First-principles data

According to r2SCAN, Y2VCoSi2C (space group Cm) has a (ρλ)_max (worst transport axis) of 88.3 ×10⁻¹⁶ Ω m².

At the r2SCAN level, tetragonal Sc2IrPt (space group P4/mmm, #123) shows a (ρλ)_max (worst transport axis) of 16.0 ×10⁻¹⁶ Ω m².

According to r²SCAN+rVV10, TiTa2Te6 (space group C2/m) has a (ρλ)_max (worst transport axis) of 139 ×10⁻¹⁶ Ω m².

At the r2SCAN level, orthorhombic Tm2Ni3Si5 (space group Ibam, #72) shows a (ρλ)_max (worst transport axis) of 34.9 ×10⁻¹⁶ Ω m².

At the r²SCAN+rVV10 level, EuAu2Cl8 (space group I422) shows a (ρλ)_max (worst transport axis) of 147 ×10⁻¹⁶ Ω m².

At the r2SCAN level, monoclinic AgGa2Al6 (space group C2/c, #15) shows a (ρλ)_max (worst transport axis) of 13.5 ×10⁻¹⁶ Ω m².

At the r2SCAN level, monoclinic RhAuAl2 (space group Cm, #8) shows a (ρλ)_max (worst transport axis) of 33.1 ×10⁻¹⁶ Ω m².

According to r²SCAN+rVV10, trigonal BiRh2Te3 (space group P-3m1, #164) has a (ρλ)_max (worst transport axis) of 74.3 ×10⁻¹⁶ Ω m².

At the r2SCAN level, hexagonal LaIr5 (space group P6/mmm, #191) shows a (ρλ)_max (worst transport axis) of 9.48 ×10⁻¹⁶ Ω m².

According to r2SCAN, triclinic CsRb6Au2O (space group P1, #1) has a (ρλ)_max (worst transport axis) of 86.7 ×10⁻¹⁶ Ω m².

According to r2SCAN, orthorhombic CrFe2Pd6 (space group Fmmm, #69) has a (ρλ)_max (worst transport axis) of 12.6 ×10⁻¹⁶ Ω m² and a current spin polarisation P of 51 %.

At the r²SCAN+rVV10 level, monoclinic Y4Bi3Sb (space group P2/c, #13) shows a (ρλ)_max (worst transport axis) of 83.1 ×10⁻¹⁶ Ω m².

At the r2SCAN level, orthorhombic Sc2TiIr3 (space group Cmmm, #65) shows a (ρλ)_max (worst transport axis) of 26.4 ×10⁻¹⁶ Ω m².

According to r2SCAN, orthorhombic NbV5Fe6 (space group Cmmm, #65) has a (ρλ)_max (worst transport axis) of 10.7 ×10⁻¹⁶ Ω m² and a current spin polarisation P of 28 %.

At the r2SCAN level, TmCo12B6 (space group R-3m) shows a (ρλ)_max (worst transport axis) of 16.7 ×10⁻¹⁶ Ω m² and a current spin polarisation P of 53 %.

At the r2SCAN level, orthorhombic Hf2Si (space group Pnma, #62) shows a (ρλ)_max (worst transport axis) of 17.6 ×10⁻¹⁶ Ω m².

At the r2SCAN level, hexagonal Hf6WSb2 (space group P-62m, #189) shows a (ρλ)_max (worst transport axis) of 46.7 ×10⁻¹⁶ Ω m².

At the r2SCAN level, orthorhombic HfTaCo2 (space group Cmcm, #63) shows a (ρλ)_max (worst transport axis) of 18.2 ×10⁻¹⁶ Ω m² and a current spin polarisation P of 16 %.

According to r2SCAN, tetragonal TiNbPdAl (space group P4mm, #99) has a (ρλ)_max (worst transport axis) of 22.4 ×10⁻¹⁶ Ω m².

According to r2SCAN, monoclinic V3MoRu (space group C2/m, #12) has a (ρλ)_max (worst transport axis) of 10.3 ×10⁻¹⁶ Ω m².

At the r2SCAN level, monoclinic Sr8MgGa2 (space group C2/m, #12) shows a (ρλ)_max (worst transport axis) of 75.0 ×10⁻¹⁶ Ω m² and a current spin polarisation P of 87 %.

At the r2SCAN level, orthorhombic Zr4Ni3Pd (space group Pmm2, #25) shows a (ρλ)_max (worst transport axis) of 21.5 ×10⁻¹⁶ Ω m².

According to r2SCAN, tetragonal Mg4Pt5Al (space group P4/mmm, #123) has a (ρλ)_max (worst transport axis) of 15.0 ×10⁻¹⁶ Ω m².

At the r2SCAN level, tetragonal ordered LaPt2Sb1.5As0.5 (space group P-4m2, #115) shows a (ρλ)_max (worst transport axis) of 60.7 ×10⁻¹⁶ Ω m².

At the r2SCAN level, TiGe2 (space group Cmcm) shows a (ρλ)_max (worst transport axis) of 50.4 ×10⁻¹⁶ Ω m².

At the r2SCAN level, tetragonal Ti2CoAg (space group P4/mmm, #123) shows a (ρλ)_max (worst transport axis) of 14.5 ×10⁻¹⁶ Ω m² and a current spin polarisation P of 47 %.

According to r²SCAN+rVV10, tetragonal Ba5Zn3 (space group P4/mmm, #123) has a (ρλ)_max (worst transport axis) of 33.9 ×10⁻¹⁶ Ω m².

According to r2SCAN, orthorhombic Y6MgCu2 (space group Immm, #71) has a (ρλ)_max (worst transport axis) of 54.4 ×10⁻¹⁶ Ω m² and a current spin polarisation P of 15 %.

At the r2SCAN level, orthorhombic W3CoB4 (space group Pmm2, #25) shows a (ρλ)_max (worst transport axis) of 23.5 ×10⁻¹⁶ Ω m².

According to r2SCAN, tetragonal Y3TaPt12 (space group P4/mmm, #123) has a (ρλ)_max (worst transport axis) of 21.7 ×10⁻¹⁶ Ω m².

At the r2SCAN level, rhombohedral Ni4Ga3 (space group R-3, #148) shows a (ρλ)_max (worst transport axis) of 11.4 ×10⁻¹⁶ Ω m².

At the r²SCAN+rVV10 level, La4Ni3Sb8 (space group I-42m) shows a (ρλ)_max (worst transport axis) of 112 ×10⁻¹⁶ Ω m².